Simulation summary

compound, space group, case, theory, result
SnGe4Si(11-20) surface, P3m1, H-capped slab of thickness 8.2 Å, PW91, valence band maximum below the vacuum level 4.56 eV
Sn2CdSeTe2, P3m1, "P_Se, 1/4 substitution", r²SCAN, substitutional energy 1.37 eV